optB86b-vdW on r2SCAN geometries gives vacancy-assisted manganese migration in RuSi (ruthenium monosilicide) [Pm-3m] (substitutional on the Ru site, paired with a Ru vacancy, chemical potentials limited by the elemental phases or spontaneous vacancy formation, competing compounds neglected) (remark: the same calculation in r2SCAN missed its lab check; an upper bound; sensitive to the numerical settings; diffusion in real samples may be far faster) an activation energy of diffusion with equilibrium vacancies (Ru-rich) of 5.45 eV and an activation energy of diffusion with equilibrium vacancies (Si-rich) of 4.85 eV.
r2SCAN on r2SCAN+rVV10 geometries gives a C atom (in C2H5; bonded to 2 H and C, and to Si of the surface; one of 2 alike) of reacted GaEt3 (split into C2H5Ga (on N) and 2 × C2H5 (on Si)) on bare (0001) β-Si3N4 (areal coverage of 0.67 per square nanometer) (remark: the surface is metastable, as it has a lower form; other products may be lower) a Bader charge of C (ground state) of -0.76 e, a Bader charge of C (with the core hole, counting its charge) of -1.43 e, an adsorbate's gain of Bader electrons with the core hole (which overstates the charge transfer) of 0.27 and a range of the initial-state C 1s shifts over the like atoms (highest less lowest) of 0.07 eV.
r2SCAN with HSE06 band edges gives a W_Zn center in zinc-blende ZnS [F-43m] (remark: a further charge may be stable; a charge may not be stable) a highest stable charge of 3 e.
PW6B95-D3(BJ)//ωB97X-D3(BJ) gives the reactant-side complex (gas-phase ligand exchange, BH(CH3)2 + AlH3 → BH2CH3 + AlH2(CH3)) (calculated as a singlet) (remark: not checked against measurements) an enthalpy at 298 K relative to the separated reactants of -123.7 kJ/mol.
DD-PBE0 on HSE06 geometries predicts that a S_Si-Pt_Si pair in Si (elemental silicon) (charge 0, spin 1, about C3v symmetry, nucleus: S with 3 Si at 2.32 Å and 1 Pt at 2.42 Å, part of the defect, 2.42 Å from the atom with the most spin) (remark: the ground state is unsure; sensitive to the k-mesh) has a quadrupole coupling eQVzz/h of ³³S of 16.1 MHz and a net spin on the atom (in its Voronoi cell) of 0.048 electrons.
r2SCAN+rVV10 gives a surface Si atom (bonded to Si and 4 Ti, and to In of the adsorbate; level with the adsorbate-free surface's top heavy atom) beside reacted InCl3 (split into In (on Si) and 3 × Cl (on Ti)) on clean C54-TiSi2(001) (areal coverage of 0.64 per square nanometer) (remark: the thin slab distorts; the surface is metastable, as it has a lower form; other products may be lower) a bond length Si-Si of 2.54 Å, a shortest bond length Si-Ti of 2.56 Å, a longest bond length Si-Ti of 2.80 Å and a bond length Si-In (to the adsorbate) of 2.91 Å.
RPBE on rescaled PBEsol geometries predicts that the [01-1]-oriented step edge, as found on vicinal surfaces inclined toward (111), on the (211) face of W (wolfram) [Im-3m] (no reconstruction, monolayer-high, from the (322) vicinal surface with 9.1 Å wide terraces) (remark: the same calculation in r2SCAN+rVV10 missed its lab check; not converged with the slab's thickness or the k-mesh; depends on the convention for the terraces' area, here their perpendicular projection) has a step formation energy per period of 392 meV and a step formation energy per length of 86.7 meV/Å.
DFT-HSE06 gives a Mg_Si-Mg_Si pair in alpha-quartz silicon dioxide (charge -1, spin 1/2, about C1 symmetry, nucleus: Mg with 4 O at 1.83 to 2.25 Å, part of the defect, 2.25 Å from the atom with the most spin) a quadrupole coupling eQVzz/h of ²⁵Mg of 19.1 MHz, a field-gradient asymmetry η of 0.76, a net spin on the atom (in its Voronoi cell) of -0.003 electrons, a net s spin on the atom (in its PAW sphere) of -0.001 electrons and a net p spin on the atom (in its PAW sphere) of -0.001 electrons.
DFT-r2SCAN predicts that Cd on Al's site in PtAl2 [Fm-3m] (remark: not checked against measurements) has a solution energy (against bulk Cd and bulk Al) of 1.34 eV.
rev-vdW-DF2//r2SCAN+rVV10 gives the etch step (*N)(*O)2Si(OH) + H2O(g) → (*N)(*O)Si(OH)2 + *OH (H2O breaking the Si-O back bond, with a neighbouring group of the surface as the proton's relay) on amorphous Si2N2O with 1.7 NH2, 3.4 OH and 3.4 NH per nm² (at the Si that starts bonded to O at 1.62, O at 1.63, O at 1.63 and N at 1.71 Å, whose 1.63 Å bond breaks, 1.18 nm² cell) (remark: r2SCAN+rVV10 missed its lab check on barriers; a lower path may exist; its edge-sharing tetrahedra may be unusually reactive; one patch of a glass that a learned potential made; one site of one small amorphous model; the surface is metastable, as it has a lower form) an activation barrier (from the adsorbed state) of 2.48 eV, a transition-state energy (relative to the separated reactants) of 1.54 eV and a reverse barrier of 1.45 eV.
r2SCAN+rVV10 gives the reaction Si-O + HBr → Si-Br + H-O of one molecule with one Si-O bond in organosilicate glass (SiCOH) with one methyl group to three Si (modelled as Si30C10O55H30) (at one 1.63 Å bond picked for a low product, with the attacked Si bonded to 3 O and 1 C, and the leaving O to 2 Si at an angle of 151° to the bond) (remark: not checked against measurements; the glass is a bond-switching model) an energy of the molecule beside the bond before it reacts (relative to the free gas and the empty glass) of 0.06 eV.
TASK predicts that a vacancy on an O site with H incorporated, near the interface of Al2O3 on GaAs(001) with As termination (1.8 Å deep in a-Al2O3 from interface 1 (top As-terminated (001) surface of GaAs)) (remark: one site in one model; one charge is only metastable; the same calculation in HSE06 missed its lab check) has a transition level above valence band of GaAs (+1/-1) of -0.03 eV.
optB86b-vdW on r2SCAN geometries gives dissolved Pt in OsAl [Pm-3m] (rich limits set by the pure elements or spontaneous vacancies, ignoring other compounds) (remark: the same calculation in r2SCAN missed its lab check; this route is in doubt) an equilibrium activation energy of diffusion by Os vacancies, from its most stable site (Os-rich) of 4.17 eV, an equilibrium activation energy of diffusion by Al vacancies, from its most stable site (Os-rich) of 8.17 eV, an equilibrium activation energy of diffusion by Os vacancies, from its most stable site (Al-rich) of 3.44 eV and an equilibrium activation energy of diffusion by Al vacancies, from its most stable site (Al-rich) of 10.38 eV.
r2SCAN+rVV10 predicts that an SnS-type monolayer of Sn2STe (Sn and S above, Sn and Te below) (optimized from a polar starting geometry) (remark: not checked against measurements) has a calculated band gap of 1.06 eV.
B3LYP-D4/C-PCM gives the third intermediate in the aqueous cleavage of the Si-O bond of SiF3-OAl(OH)2(H2O) (a cluster model of a silicate of Al) by HF (3 further explicit waters, etchant at 1 mol/L, associative path; at this point: adduct) a Si-O distance (bond to the leaving group) of 1.801 Å.
DFT-HSE06 predicts that an Y_Al-C_O pair in sapphire (aluminium oxide) (ground-state configuration in each charge state) (remark: not checked against measurements) has a relaxation volume (charge 0) of 18.1 Å³.
PBEsol on HSE06 geometries predicts that an Y_Hf-Si_Hf pair in m-hafnium dioxide (charge 0, spin 1/2, about C1 symmetry, nucleus: Hf with 7 O at 2.02 to 2.32 Å, 2.12 Å from the atom with the most spin) (remark: a lower, rearranged state exists) has a net spin on the atom (in its Voronoi cell) of 0.000 electrons.
rev-vdW-DF2 gives the reaction Si2H6* → SiH3SiH2* + H* on Si-terminated CoSi2(111) precovered with 2.7 (Cp) per nm² (1.49 nm² cell) (remark: this method missed its lab check on clean surfaces' barriers; the layer rearranges into a higher form than its reference, and a lower one may exist; the barrier may be far too high, as the path may not begin at the reactant's lowest pose; the search may have missed a lower arrangement of the layer; DFT didn't follow the whole path) a reverse activation barrier from the separately adsorbed products of 1.33 eV.
DFT-r2SCAN predicts that Zr at the hcp Ru Σ13 (31-40)[0001] symmetric tilt boundary (substitutional at the most compressed Ru site, one solute per 0.83 nm²) (remark: this method missed its lab check) has a segregation energy from a substitutional site in bulk Ru (negative if bound) of -0.28 eV.
B3LYP-D4/C-PCM predicts that the first transition state in the aqueous oxidation of the Si-C bond of Si(OH)2F-CH3 (a cluster model of a low-k organosilicate) by peracetic acid (3 further explicit waters, etchant at 1 mol/L, multistep oxidation; at this point: Si-O forms and H transfer) has a Si-C distance (bond to the leaving group) of 1.857 Å, a magnitude of the imaginary frequency of 252 cm-1, a Si-O distance (forming bond) of 2.082 Å and an angle between the forming bond and the bond to the leaving group of 85 degrees.
harmonic transition-state theory on RPBE//rev-vdW-DF2 predicts that the reaction CH3* → CH2* + H* on Mo/Si-terminated tetragonal MoSi2(110) has a log10 of the forward rate constant in s⁻¹ (200 °C) of 8.3, a log10 of the forward rate constant in s⁻¹ (300 °C) of 9.2, a log10 of the forward rate constant in s⁻¹ (400 °C) of 9.8 and a log10 of the backward rate constant in s⁻¹ (300 °C, per site at unit coverages) of 8.2.
DD-PBE0 on HSE06 geometries predicts that a La_Zr-Al_Zr pair in m-zirconium oxide (charge -1, spin 1/2, about C1 symmetry, nucleus: Zr with 7 O at 2.03 to 2.36 Å, 2.15 Å from the atom with the most spin) (remark: this charge is never the stable one; the isotropic part is numerically unsure by about 3 MHz; the isotropic part lacks core polarization) has an isotropic ⁹¹Zr hyperfine coupling a of 13.5 MHz.
HSE06 on r2SCAN geometries predicts that an In atom (bonded to 5 O; 3.80 Å from the defect) at interstitial H (charge -1; as H on metal; nearest metals Zn at 1.6 Å, In at 2.0 Å, Zn at 2.4 Å, Zn at 2.6 Å and Zn at 3.2 Å) in amorphous oxide with a metal composition of In:Ga:Zn = 5:1:6 (remark: such values missed their lab check, which had only other elements; a learned potential made the glass; usually not the lowest form at this charge; includes a lasting rearrangement of the glass) has a quadrupole coupling C_Q of ¹¹⁵In of -246 MHz.
HSE06 on r2SCAN+rVV10 geometries predicts that cubic rocksalt (B1) AlN with magnesium and germanium substituting 8.33% and 8.33% of the cations, respectively (fully relaxed, single Al40Mg4Ge4N48 SQS) (remark: not checked against measurements) has a highest filled level relative to the wurtzite phase's (aligned at the anions) of 0.45 eV and a lowest empty level relative to the wurtzite phase's (aligned at the anions) of 0.25 eV.
ωB97X-D3(BJ) predicts that the gas-phase insertion AlF3 + SiHCl → Al(SiHClF)F2 has a reaction entropy at 298 K and 1 bar of -141.9 J/(mol K) and a zero-point contribution to the reaction enthalpy of 10.7 kJ/mol.
PBEsol on HSE06 geometries predicts that a Co_i center in zinc-blende Si0.5Ge0.5 [F-43m] (an ordered alloy, charge 0, spin 3/2, about Td symmetry, nucleus: Ge with 4 Si at 2.40 Å, 4.81 Å from the atom with the most spin, mean of 4 alike) (remark: not a gapped ground state in this method) has a net spin on the atom (in its Voronoi cell) of 0.002 electrons.
r2SCAN molecular dynamics gives a recoil event initiated on the arsenic sublattice of AlAs (aluminium arsenide) [F-43m] (individual trajectory, 144-atom cell, T = 0 K, struck atom bound to 4 Al atoms and given 13.1 eV of kinetic energy, directed about 3° from [100] and 52° from the direction of a bonding partner, Al atom 4.3 Å forward along the recoil axis at a lateral offset of 1.9 Å) a kinetic energy of the struck atom (at 62.31 fs) of 3.12 eV, a kinetic energy of the struck atom (at 89.66 fs) of 0.88 eV, a kinetic energy of the struck atom (at 133.49 fs) of 0.04 eV, a kinetic energy of the struck atom (at 201.67 fs) of 0.02 eV and a kinetic energy of the struck atom (at 303.93 fs) of 0.19 eV.
PBEsol on HSE06 geometries gives a Cr_Ge center in tetragonal germanium oxide (charge -1, spin 3/2, about D2h symmetry, nucleus: O with 2 Ge at 1.84 to 1.86 Å and 1 Cr at 1.94 Å, 1.94 Å from the atom with the most spin, mean of 4 alike) an isotropic ¹⁷O hyperfine coupling a of 3.22 MHz, an axial ¹⁷O hyperfine coupling b (A∥ = a + 2b) of -1.81 MHz, a quadrupole coupling eQVzz/h of ¹⁷O of 6.78 MHz and a net spin on the atom (in its Voronoi cell) of 0.036 electrons.
ωB97X-D3(BJ) gives the gas-phase abstraction Ru(CH2CHCHCH2)(PhEt) + NH2 → Ru(cyclo[C(CHCH3)CHCHCHCHCH])(CH2CHCHCH2) + NH3 (PhEt: ethylbenzene) a C-H distance (reacting bond in the first reactant) of 1.10 Å, a C-H Mayer bond order (reacting bond in the first reactant) of 0.94, a Hirshfeld charge on the Ru in the first reactant of 0.32 e and a Hirshfeld charge on the C at the reaction site in the first reactant of -0.07 e.
r2SCAN-D4/SMD//B3LYP-D4 gives the reaction in which aqueous H2O2 retains its O–O bond while splitting the Hf–N bond of a HfF3-NH2 cluster mimicking an oxidized hafnium nitride surface (3 additional explicit waters, etchant concentration 1 mol/L, via initial coordination of the entering group to the metal) (remark: this method missed its lab check; the change with temperature is unreliable; the metal has fewer neighbors than in many solids, so may react far more easily than its film; the metal may hold too few waters; ωB97M-V's barriers on metals are below measured ones) a log10 of the Eyring rate per bond in s⁻¹ (80 °C, 1 mol/L of etchant) of 6.1.
LC-ωPBE-D3(BJ)/SMD//B3LYP-D4 predicts that the aqueous cleavage of the Ga-N bond of GaF2(H2O)-NHGa(OH)2(H2O) (a cluster model of GaN) by HF2⁻ (3 further explicit waters, etchant at 1 mol/L, a path on which the metal first binds the new group) (remark: this method missed its lab check; no saddle was found, so a constrained structure stands in for it; includes the metal's uptake of water; the metal may hold too few waters; forms with a further bridge, which can be much lower, were left out) has a Gibbs energy of the third transition state relative to the separated reactants (Ga-N breaks, 25 °C) of 35.8 kJ/mol.
DFT-PBEsol predicts that a supported Pd_4 cluster on bare RuO2(110) (most stable of the structures adsorbed flat) (remark: the slab's magnetism may be an artefact) has a shortest Pd-Pd distance within the cluster of 2.51 Å, a shortest distance to a surface O atom of 2.06 Å, a net Bader charge on the cluster of 0.88 e, a net Hirshfeld spin moment on the cluster of 0.0 μB and an adhesion energy against the free cluster frozen in this shape (positive if bound) of 6.48 eV.